crystal  symmetry  system  theory  remark  result  measured
D03 triiron silicide  -  As replacing Si (As$_{Si}$), 1/8 substitution  PET-OMat-S (machine-learned potential)  -  substitutional energy 1.0 eV  -
In$_{3}$Ga$_{2}$Al$_{3}$N$_{8}$  P3m1  neutral Ga antisite on the In site (Ga$_{In}$) (site 1 of 3), 48 atoms per supercell, pure elements as reference  PBE+D4  doubtful: it includes the strain energy of another functional's geometry  ΔE$_{f}$ -1.5 eV  -
Y$_{2}$ScGaAl$_{2}$N$_{6}$  C2  -  PBEsol0  -  calculated bandgap 2.9 eV  -
ScSi$_{2}$TaO$_{8}$  I$\bar{4}$m2  Ga replacing Si (Ga$_{Si}$) (site 2 of 2), 1/6 substitution  SCAN  -  calculated largest energy gap near the Fermi level 3.799 eV; calculated HOMO-LUMO energy gap ΔE$_{HL}$ 0.000 eV  -
Sn$_{5}$S$_{7}$Se$_{3}$  -  2D sheet  DFT (PBEsol)  doubtful  E$_{vac}$ − E$_{CBM}$ 5.2 eV  -
Ti$_{3}$CN$_{2}$  Cmmm  (010)-oriented surface, 12.7 Å thick layer  rev-vdW-DF2  -  density of states within about 0.2 eV of the Fermi energy 0.370 states/eV per atom  -
Hf$_{3}$AlN  Cmcm  -  r2SCAN meta-GGA  -  lattice parameter along the a axis 3.303 Å; b-axis lattice constant 11.32 Å; c-axis length 8.840 Å; density 11.58 g/cm³; mean nearest-neighbor separation 2.359 Å; average bond length from N to its 6 closest atoms 2.241 Å  Hf3AlN (phase not stated): density 11.2 g/cm³ (ceramic)
InBP$_{2}$  P3m1  (11$\bar{2}$0)-oriented surface, 3.7 Å thick layer  PBE+D3(BJ)  -  E$_{vac}$ − E$_{CBM}$ 4.3 eV  -